Simulation summary

crystal	symmetry	method	result
TiZr5Hf6Ba12O36	P4/mmm, #123	r2SCAN meta-GGA	electronic permittivity 4.51; lowest optical vibration -77 cm⁻¹; highest vibration at Γ, with the longitudinal shift 810 cm⁻¹
Ti2Sc6O13	Amm2, #38	r2SCAN meta-GGA	electronic permittivity 4.25; lowest optical vibration at Γ 80 cm⁻¹; highest vibration at Γ, with the longitudinal shift 837 cm⁻¹; mean frequency of the polar vibrations 197 cm⁻¹
SiTeO4	P21/m, #11	r2SCAN meta-GGA	electronic permittivity 3.49
Ti7ZrBa8O24	I4mm, #107	r2SCANh	electronic permittivity 5.02; lowest optical vibration at Γ -182 cm⁻¹; highest vibration at Γ, with the longitudinal shift 817 cm⁻¹
Rh3Pa3Sb4	I-43d, #220	r2SCAN meta-GGA	electronic permittivity 30.60; lowest optical vibration at Γ 71 cm⁻¹; highest vibration at Γ, with the longitudinal shift 213 cm⁻¹
CaCdF4	I41/amd	r2SCAN meta-GGA	electronic permittivity 2.40; lowest optical vibration at Γ 93 cm⁻¹; highest vibration at Γ, with the longitudinal shift 439 cm⁻¹
Re3AlO12	R3, #146	r2SCANh	electronic permittivity 2.48; lowest optical vibration at Γ 48 cm⁻¹; highest vibration at Γ, with the longitudinal shift 1071 cm⁻¹
Nb4Ti5Al2Li4O25	P1, #1	r2SCAN meta-GGA	electronic permittivity 4.69; lowest optical vibration 59 cm⁻¹; highest vibration at Γ, with the longitudinal shift 1027 cm⁻¹; largest principal refractive index 2.21; largest principal Born charge of Nb 10.09 e
AuBTe2	I-42d, #122	HSE06+D3	electronic permittivity 11.92; lowest optical vibration at Γ 20 cm⁻¹; highest vibration at Γ, with the longitudinal shift 561 cm⁻¹
MgWO4	C2/m	r2SCANh	electronic permittivity 2.98; lowest optical vibration at Γ 34 cm⁻¹; highest vibration at Γ, with the longitudinal shift 1049 cm⁻¹
Mo3W3S20	Pm, #6	r2SCAN meta-GGA	electronic permittivity 8.15
AgSbS2	Cm, #8	HSE06 hybrid DFT	electronic permittivity 9.28; lowest optical vibration at Γ 42 cm⁻¹; highest vibration at Γ, with the longitudinal shift 340 cm⁻¹
ScCaAsF2	P3m1, #156	HSEsol	electronic permittivity 5.47; lowest optical vibration at Γ 124 cm⁻¹; highest vibration at Γ, with the longitudinal shift 484 cm⁻¹; static birefringence 1.83; lowest polar vibration 124 cm⁻¹
Sn3GeS4	R3, #146	r2SCANh	electronic permittivity 8.13; lowest optical vibration at Γ 61 cm⁻¹; highest vibration at Γ, with the longitudinal shift 316 cm⁻¹
Na2Si2O5	P21/c, #14	r2SCAN meta-GGA	electronic permittivity 2.30; lowest optical vibration 57 cm⁻¹; highest vibration at Γ, with the longitudinal shift 1172 cm⁻¹; polar coupling factor 1/ε∞ − 1/ε0 0.234
TiHfLa2O7	Ima2, #46	r2SCAN meta-GGA	electronic permittivity 4.73; lowest optical vibration at Γ 5 cm⁻¹; highest vibration at Γ, with the longitudinal shift 764 cm⁻¹; mean frequency of the polar vibrations 149 cm⁻¹
FeAlB2O6	R-3, #148	HSE06, on the structure from r2SCAN+U	electronic permittivity 3.64
Na4MgFe3P4O16	P-1, #2	HSE06, on the structure from r2SCAN+U	electronic permittivity 2.77
CaGeN2	Pca21	r2SCAN meta-GGA	electronic permittivity 5.07; lowest optical vibration at Γ 127 cm⁻¹; highest vibration at Γ, with the longitudinal shift 845 cm⁻¹
KNa2CaFe2P3O12	C2/c, #15	HSE06, on the structure from r2SCAN+U	electronic permittivity 2.72
CuCd2GaTe4	I-42m	HSE06+D3	electronic permittivity 8.09; lowest optical vibration at Γ 41 cm⁻¹; highest vibration at Γ, with the longitudinal shift 223 cm⁻¹
ZrSr2GeO6	Fm-3m, #225	PBE0	electronic permittivity 3.89; lowest optical vibration at Γ -86 cm⁻¹; highest vibration at Γ, with the longitudinal shift 852 cm⁻¹
TiCuGdLaO6	Pc, #7	HSE06, on the structure from r2SCAN+U	electronic permittivity 4.97
AlGaRe2Si2	P4mm, #99	HSEsol	electronic permittivity 16.22; lowest optical vibration at Γ 142 cm⁻¹; highest vibration at Γ, with the longitudinal shift 507 cm⁻¹